Formula  Case  Functional  Remark  Result
SiF2I on Si-terminated C54-TiSi2(111)  -  optB88-vdW//rev-vdW-DF2  the same calculation in rev-vdW-DF2 missed its lab check  formation energy (against HF(g), SiH4(g), HI(g) and H2(g)) -4.11 eV
SiH3SiH2 on the (110) surface of molybdenum precovered with 2.9 (CH3)3CN species per nm²  surface cell area 1.75 nm²  optB88-vdW//rev-vdW-DF2  the same calculation in rev-vdW-DF2 missed its lab check on clean surfaces; an adsorbed state may be short-lived  formation energy (against SiH4(g) and H2(g)) -2.03 eV
near-interface O vacancy in SiO2/4H-SiC(1-100)  0.3 Å into the amorphous SiO2 from interface 2, at a site bonded to 2 Si, Fermi level at the VBM of 4H-SiC, against O2 molecules  r2SCAN  one site in one model; not checked against measurements  formation energy (charge +2) 6.00 eV; formation energy (charge +1) 5.85 eV; formation energy (charge 0) 5.67 eV
TaHCp2(NH) adsorbed on N-terminated ε-TaN(10-11)  -  optB88-vdW//rev-vdW-DF2  the same calculation in rev-vdW-DF2 missed its lab check  formation energy (against Ta(s), CH4(g), NH3(g) and H2(g)) 6.64 eV
adsorbed CH3N(C)CHCH2 on Al/Co-terminated CoAl(110)  -  RPBE//rev-vdW-DF2  the same calculation in rev-vdW-DF2 missed its lab check  formation energy (against CH4(g), NH3(g) and H2(g)) 5.23 eV
N_O in a-InGaZnO4  O site, original bond lengths Ga–O 1.89 Å, Zn–O 2.07 and 2.15 Å, In–O 2.13 Å, E_F at the CBM, referenced to ½N2 and ½O2  HSE06  a learned potential made the glass; not checked against measurements, and a related check on crystals missed; one site in one model  formation energy (charge +1) 5.31 eV; formation energy (charge -1) 4.04 eV
Mo(N(CH3)2)3 adsorbed on Si-terminated tetragonal MoSi2(112) precovered with 15.7 Si per nm²  1.65 nm² cell  RPBE//rev-vdW-DF2  the same calculation in rev-vdW-DF2 missed its lab check on clean surfaces; the surface itself rearranges; an adsorbed state may be short-lived; the search may have missed a lower arrangement of the layer; the layer is metastable  formation energy (against Mo(s), CH4(g), NH3(g) and H2(g)) 7.47 eV; change in adsorption energy from the clean surface (positive if weaker) 1.13 eV
adsorbed Al(CH3) on Ru(10-11)  -  r2SCAN+rVV10//rev-vdW-DF2  the same calculation in rev-vdW-DF2 missed its lab check  formation energy (against Al(s), CH4(g) and H2(g)) -1.59 eV